Simulation summary

When melt-quenched amorphous Si₀.₅₃Mg₀.₄₇O₁.₅₃ is calculated with r2SCAN+rVV10 (remark: a learned potential made the glass), the mass density is 2.709 g/cm³, the tensile modulus is 93.6 GPa, the mean coordination of the cations is 4.39, the mean bond distance is 1.833 angstrom and the energy of formation is -2.98 eV/atom.
When melt-quenched amorphous In₀.₈₅Ge₀.₀₈Zn₀.₀₇O₁.₅ is calculated with r2SCAN+rVV10 (remark: a learned potential made the glass), the mass density is 6.612 g/cm³, the tensile modulus is 106 GPa, the mean coordination of the cations is 5.40, the mean bond distance is 2.123 angstrom and the energy of formation is -1.77 eV/atom.
When melt-quenched amorphous boron silicon oxynitride (B₀.₅₄Si₀.₄₆O₁.₁₅₃N₀.₃₈₄) is calculated with r2SCAN+rVV10 (remark: a learned potential made the glass), the mass density is 2.164 g/cm³, the tensile modulus is 67.1 GPa, the mean coordination of the cations is 3.41, the mean bond distance is 1.536 angstrom and the energy of formation is -2.22 eV/atom.
When amorphous In63Sn30Zn7 oxide is calculated with r2SCAN+rVV10 (remark: a learned potential made the glass), the mass density is 6.762 g/cm³, the tensile modulus is 123 GPa, the mean coordination of the cations is 5.68, the mean bond distance is 2.125 angstrom and the energy of formation is -1.77 eV/atom.
When amorphous Zn80Sn20 oxide is calculated with r2SCAN+rVV10 (remark: a learned potential made the glass), the mass density is 5.867 g/cm³, the tensile modulus is 99.0 GPa, the mean coordination of the cations is 4.51, the mean bond distance is 2.004 angstrom and the energy of formation is -1.61 eV/atom.
When melt-quenched amorphous Te₀.₆₅Ge₀.₂₂As₀.₁₃ is calculated with r2SCAN+rVV10 (remark: a learned potential made the glass), the mass density is 5.332 g/cm³, the tensile modulus is 19.4 GPa, the average coordination number is 2.65, the mean bond distance is 2.660 angstrom and the energy of formation is 0.0718 eV/atom.
We ran r2SCAN+rVV10 on amorphous In37Ga29Sn19Zn15 oxide (remark: a learned potential made the glass) and found that its mass density is 6.191 g/cm³, its tensile modulus is 109 GPa, its mean coordination of the cations is 5.10, its mean bond distance is 2.048 angstrom and its energy of formation is -1.81 eV/atom.
When melt-quenched amorphous Hf₀.₄₇Al₀.₃₂La₀.₂₁O₁.₇₃ is calculated with r2SCAN+rVV10 (remark: a learned potential made the glass), the mass density is 7.017 g/cm³, the tensile modulus is 120 GPa, the mean coordination of the cations is 5.92, the mean bond distance is 2.135 angstrom and the energy of formation is -3.60 eV/atom.
We ran r²SCAN on a-Ni₀.₈₂W₀.₁B₀.₀₈ (remark: a learned potential made the glass) and found that its mass density is 10.40 g/cm³, its average coordination number is 12.0, its mean bond distance is 2.462 angstrom and its energy of formation is 0.0642 eV/atom.
When melt-quenched amorphous In₀.₇₈Si₀.₂₂O₁.₆₁ is calculated with r2SCAN+rVV10 (remark: a learned potential made the glass), the mass density is 5.962 g/cm³, the tensile modulus is 94.3 GPa, the mean coordination of the cations is 5.27, the mean bond distance is 2.069 angstrom and the energy of formation is -2.07 eV/atom.
We ran r²SCAN on a-Fe₀.₆₉P₀.₁₉Si₀.₁₂ (remark: a learned potential made the glass) and found that its mass density is 6.768 g/cm³, its average coordination number is 11.8, its mean bond distance is 2.540 angstrom and its energy of formation is -0.145 eV/atom.
When melt-quenched amorphous Se₀.₅₉S₀.₂Ge₀.₁₃Sb₀.₀₈ is calculated with r2SCAN+rVV10 (remark: a learned potential made the glass), the mass density is 4.006 g/cm³, the tensile modulus is 13.9 GPa, the average coordination number is 2.36, the mean bond distance is 2.378 angstrom and the energy of formation is -0.0838 eV/atom.
When melt-quenched amorphous Se₀.₆₅Ge₀.₃₅ is calculated with r2SCAN+rVV10 (remark: a learned potential made the glass), the mass density is 4.230 g/cm³, the tensile modulus is 16.1 GPa, the average coordination number is 2.69, the mean bond distance is 2.385 angstrom and the energy of formation is -0.199 eV/atom.
When a-Fe₀.₄₇Co₀.₂₅Zr₀.₁₈Hf₀.₁ is calculated with r²SCAN (remark: a learned potential made the glass), the mass density is 8.661 g/cm³, the average coordination number is 12.4, the mean bond distance is 2.739 angstrom and the energy of formation is -0.0184 eV/atom.
When melt-quenched amorphous Se₀.₆₈₇As₀.₁₅Te₀.₁₀₃Ga₀.₀₆ is calculated with a learned potential, the mass density is 4.452 g/cm³, the atomic number density ρ0 is 32.38 atoms/nm³ and the average coordination number is 2.299.
When melt-quenched amorphous silicon aluminum oxynitride (Si₀.₇₃Al₀.₂₇O₁.₃₃₃N₀.₃₅₄) is calculated with r2SCAN+rVV10 (remark: a learned potential made the glass), the mass density is 2.617 g/cm³, the tensile modulus is 113 GPa, the mean coordination of the cations is 4.04, the mean bond distance is 1.696 angstrom and the energy of formation is -2.54 eV/atom.
We ran r2SCAN+rVV10 on melt-quenched amorphous Al₀.₈₃Nb₀.₁₇O₁.₆₇ (remark: a learned potential made the glass) and found that its mass density is 3.626 g/cm³, its tensile modulus is 148 GPa, its mean coordination of the cations is 4.87, its mean bond distance is 1.852 angstrom and its energy of formation is -3.14 eV/atom.
When amorphous Hf44Al34Ta22 oxide is calculated with r2SCAN+rVV10 (remark: a learned potential made the glass), the mass density is 7.429 g/cm³, the tensile modulus is 143 GPa, the mean coordination of the cations is 5.74, the mean bond distance is 2.002 angstrom and the energy of formation is -3.40 eV/atom.
When amorphous Ta40Zr36Hf24 oxide is calculated with r2SCAN+rVV10 (remark: a learned potential made the glass), the mass density is 7.365 g/cm³, the tensile modulus is 107 GPa, the mean coordination of the cations is 6.17, the mean bond distance is 2.066 angstrom and the energy of formation is -3.39 eV/atom.
We ran r2SCAN+rVV10 on amorphous Sb28Se72 (remark: a learned potential made the glass) and found that its mass density is 5.002 g/cm³, its tensile modulus is 18.3 GPa, its mean bond distance is 2.579 angstrom and its energy of formation is -0.0906 eV/atom.
When amorphous Fe68B16Si16 is calculated with r²SCAN (remark: a learned potential made the glass), the mass density is 6.823 g/cm³, the average coordination number is 12.0, the mean bond distance is 2.477 angstrom and the energy of formation is -0.0638 eV/atom.
When amorphous Ge88Ta12 oxide is calculated with r2SCAN+rVV10 (remark: a learned potential made the glass), the mass density is 4.069 g/cm³, the tensile modulus is 43.3 GPa, the mean coordination of the cations is 4.18, the mean bond distance is 1.778 angstrom and the energy of formation is -1.88 eV/atom.
When melt-quenched amorphous Na₀.₃₄Al₀.₃₁Si₀.₂Mg₀.₁₅O₁.₁₉ is calculated with r2SCAN+rVV10 (remark: a learned potential made the glass), the mass density is 2.577 g/cm³, the tensile modulus is 72.0 GPa, the mean coordination of the cations is 4.47, the mean bond distance is 2.028 angstrom and the energy of formation is -2.85 eV/atom.
We ran r2SCAN+rVV10 on melt-quenched amorphous Zn₀.₅₅Sn₀.₂₄Ga₀.₂₁O₁.₃₄ (remark: a learned potential made the glass) and found that its mass density is 5.880 g/cm³, its tensile modulus is 111 GPa, its mean coordination of the cations is 4.76, its mean bond distance is 1.997 angstrom and its energy of formation is -1.73 eV/atom.